LAK on r²SCAN geometries gives an O atom (bonded to 2 In and 1 Ga; 2.64 Å from the defect) at interstitial H (charge +1; as a hydroxyl; nearest metals Ga at 2.3 Å, Ga at 2.6 Å, In at 2.8 Å, In at 3.1 Å and In at 3.1 Å) in a-InGaZnO4 (cooling rate 3 K/ps) (remark: such values missed their lab check; a learned potential made the glass) a ¹⁷O C_Q of 5.29 MHz.